Computed values

Formula & Symmetry & System & Method & Remark & Density of electronic states g(E) within roughly 0.4 eV on either side of the Fermi level [states/eV per atom] \\
\hline
trigonal SrInAl2Sb & P3m1 & In-site Sn, Sn doping level: 16.7% & DFT-PBE & - & 0.310 \\
trigonal Hf2Nb3WN6 & P3m1 & W-site Zr, 1 of 4 replaced & DFT-r2SCAN & - & 0.286 \\
orthorhombic YBa2Cu3O7 & Pmmm & O-site Cl (site 3 of 4), Cl doping level: 14.3% & DFT (LDA) & doubtful & 0.483 \\
orthorhombic Si3C & Pmn21 & C-site B, 1 of 8 replaced & GFN1-xTB (tight binding) & - & 0.164 \\